First-principles data

## AlNiO2 in C2/m, (1 0 -1) surface
PET-MAD results
adsorption energy of intact H2O from a machine-learned potential, with geometries optimized by the same potential: -0.68 eV

## Mn8BeCa7Te8O48 in P3, (0001) surface
r²SCAN results
remark: may be polar
specific surface energy: 1.08 J/m2

## Zr33Pd8N30 in P-1, (0 0 1) surface
the study of adsorption in HSE06+D4 (starting from r2SCAN's structures) results
ΔE_H* (HSE06+D4): -0.39 eV
energy of adsorption of OH from the D4-corrected HSE06 hybrid functional: 1.05 eV
HSE06+D4 adsorption energy difference ΔE_H* − ΔE_OH*: -1.44 eV

## Rb3Pd9Ge4Si2 in Cmcm
r²SCAN results
E_form: -0.46 eV per atom